Relaxed structures from a DFT study of an ordered monolayer of the thiol C12H10S (R-SH → RS* + H*, R = biphenyl-4-yl, H* on a surface anion) on bare anatase TiO2(101)

They can include metastable forms, forms that only their symmetry keeps from distorting, and reference structures, such as a clean host or a free molecule. Many lattices were held, and may come from another functional. Learned potentials proposed many of the starting structures, and made any amorphous part.

A slab (24 C, 20 H, 32 O, 2 S and 16 Ti atoms), relaxed in rev-vdW-DF2 with the first 12 atoms held:
94
Lattice="1.8875 5.1237 0 -7.5501 0 0 0 0 42" pbc="T T F"
O -3.777 1.525 1
O -0.002 1.525 1
O -5.664 3.627 1.66
O -1.889 3.627 1.66
Ti -3.776 3.12 1.878
Ti -0.001 3.12 1.878
Ti -3.777 0.345 2.408
Ti -0.002 0.345 2.408
O -3.777 5.083 2.402
O -0.002 5.083 2.402
O -3.776 2.171 3.378
O -0.001 2.171 3.378
O -5.662 5.035 4.476
O -1.892 5.033 4.483
Ti -3.778 1.648 5.322
Ti -0.002 1.654 5.332
O -5.664 2.067 5.397
O -1.892 2.069 5.394
O -3.779 3.566 5.985
O -0.003 3.565 5.978
Ti -5.664 3.941 6.06
Ti -1.891 3.928 6.079
O -3.769 0.628 6.891
O -0.011 0.63 6.89
O -5.679 3.548 8.028
O -1.893 3.545 8.052
Ti -3.784 0.219 8.811
Ti -0.006 0.221 8.846
O -5.667 0.614 8.918
O -1.896 0.615 8.949
O -3.782 2.105 9.52
O -0.011 2.096 9.546
Ti -5.667 2.491 9.616
Ti -1.9 2.462 9.681
O -5.653 4.292 10.418
O -1.885 4.312 10.434
O -5.666 2.08 11.55
O -1.939 2.118 11.628
Ti -1.911 3.955 12.323
Ti -5.641 3.915 12.405
O -3.763 4.277 12.509
O 0.003 4.345 12.481
O 0.02 0.663 13.129
O -3.79 0.671 13.156
Ti -5.66 1.164 13.164
Ti -1.878 1.025 13.267
O -5.66 2.823 13.928
O -1.777 2.841 14.025
H -1.204 3.3 14.715
H -4.919 4.331 15.401
S 0.051 4.905 15.425
S -3.759 5.016 15.627
H -2.269 2.517 16.627
C -2.339 0.383 16.991
H -4.837 2.295 17.095
C -6.141 0.588 17.186
C -2.393 1.73 17.374
H -5.68 4.146 17.57
C -5.525 1.72 17.714
H -0.603 3.478 17.711
C -0.678 4.533 17.977
C -5.14 4.991 17.988
C -2.624 2.071 18.705
H -2.683 3.133 18.946
C -5.719 2.06 19.057
C -7.222 0.227 19.311
C -0.917 4.888 19.295
H -5.158 2.894 19.476
C -2.813 1.107 19.712
C -6.549 1.307 19.895
H 1.498 4.791 19.903
H -1.049 4.08 20.016
H -3.028 3.621 20.858
C -2.977 1.465 21.139
H 0.834 3.724 21.205
C -6.703 1.574 21.343
C -3.037 2.799 21.579
C 0.798 2.867 21.876
H -1.13 4.545 21.857
H -4.862 4.611 21.867
C -3.046 0.472 22.132
C -6.799 0.505 22.246
C -3.113 3.108 22.935
C 0.665 3.083 23.245
H -3.134 4.151 23.239
C -3.147 0.782 23.485
C -6.907 0.716 23.619
H 0.612 4.104 23.617
C -3.168 2.109 23.902
C 0.595 2.011 24.13
H -1.316 5.097 24.219
H -5.053 4.982 24.295
H -3.233 2.364 24.963
H 0.502 2.183 25.205
